Computed values

* Li2SnGeS4 (#121): hybrid DFT (HSE06) calculated energy band gap 2.41 eV
* LiN (Immm): DFT (r2SCAN) highest Γ-point phonon frequency without LO–TO splitting 1505 cm-1, frequency of the lowest-lying optical mode 321 cm-1, RMS phonon frequency 559 cm-1
* Ac2SnTe4Se3 (#40): r²SCAN+rVV10 net magnetization 0.00 μ_B/atom
* Na5Ca2Al(PO4)4 (Cc): DFT (r2SCAN) ε(0) 8.1